rev-vdW-DF2 run on scheelite-type calcium molybdate (001), thickness t = 8.5 Å finished: electron affinity = 4.26 eV
HSEsol run on tetragonal ZrTiPdIn (110) [P4mm], thickness t = 10.6 Å finished: average DOS within approximately ±0.2 eV of the Fermi level = 0.561 states/eV per atom
revM06 run on monoclinic Hg3ZrS2Cl6 [P2_1/c], Cd replacing Hg (site 1 of 2), substitution level 1/6 finished: theoretical largest eigenvalue gap in the neighborhood of the Fermi level = 5.635 eV, theoretical HOMO-LUMO energy gap ΔE_HL = 5.635 eV
AM05 run on NaAg3S2 [Fd-3m], neutral Ag vacancy, 24-atom cell, from the pure elements (remark: doubtful: it includes the strain energy of another functional's geometry) finished: defect formation energy = 0.53 eV
MGGAC run on SrGe2As2 [R-3m], sheet, 1 layer finished: theoretical VBM–CBM gap = 1.34 eV
r²SCAN run on beta-zinc molybdate (110), thickness t = 7.2 Å finished: theoretical VBM–CBM gap = 2.77 eV; vs experiment: bulk ZnMoO4 (wolframite, P2/c): band gap 3.22 eV
HSE run on Ga3AlSb4 [P-4m2], neutral Sb vacancy (next to 2 Al and 2 Ga), 32-atom cell finished: theoretical HOMO-LUMO energy gap ΔE_HL = 0.000 eV
PBEsol+DMFT run on tetragonal SrMnNiGe2 (100) [I-4m2], thickness t = 6.2 Å finished: largest screened d-shell local moment in the paramagnetic phase = 3.317 μ_B, maximum short-time (τ = 0) d-shell moment = 3.487 μ_B
r²SCAN run on TiTa5Al2C4 [P3m1], Nb substituting for Ti, 1 in 4 finished: substitutional energy = 0.49 eV
rev-vdW-DF2 run on monoclinic MoW3S4Se4 [Pm] finished: volume = 19.3 Å^3/atom
r²SCAN+D3(BJ)-ATM run on rhombohedral CaScS2 [R-3m] finished: average DOS within approximately ±0.4 eV of the Fermi level = 0.407 states/eV per atom
rigid-ion Morse (force field) run on tetragonal Mg2ZnO3 [P4/nmm] finished: volume = 9.4 Å^3/atom